Simulation summary

Ag2F7Ni2 in #227 by r²SCAN+U => heat of formation -1.84 eV atom⁻¹
Rb2SSiTe2 in #2 by HSE06 => calculated direct band gap 2.73 eV, calculated SOC-corrected band gap 2.61 eV, calculated SOC-corrected minimum direct gap 2.61 eV
Sr2LuBiO6 in P21/c by r²SCAN => ΔE_hull 0.0 meV/atom, atomization energy per atom 5.40 eV atom⁻¹, mass density 7.50 g/cm³, SOC-corrected formation energy -2.627 eV atom⁻¹
protactinium(V) oxybromide in #12 by r²SCAN+rVV10 => band-gap shift per unit pressure -14.5 meV/GPa, calculated change in band gap per unit volumetric strain 0.24 eV, calculated hydrostatic deformation potential of the lowest direct gap (dE/d ln V) 0.11 eV, K 16.8 GPa